{"compound": "cassiterite (tin dioxide)", "system": "substitutional yttrium impurity at the tin site (Y(Sn)), charge +1, spin 1, about C2v symmetry", "method": "PBEsol on HSE06 geometries", "remark": "not a gapped ground state in this method", "net spin on all the O atoms [electrons]": 2.06, "net spin on all the Sn atoms [electrons]": -0.05, "net spin on all the Y atoms [electrons]": -0.01}
{"compound": "near-interfacial V_Ge center in a GeO2-on-Ge(001) stack", "system": "8.4 Å into the Ge from interface 2, at a site bonded to 4 Ge", "method": "HISS", "remark": "one site in one model; not converged with the cell's size; the same calculation in HSE06 missed its lab check", "effective correlation energy U (charge 0) [eV]": 0.26, "effective correlation energy U (charge -1) [eV]": 0.23, "effective correlation energy U (charge -2) [eV]": 0.36, "effective correlation energy U (charge -3) [eV]": 0.36}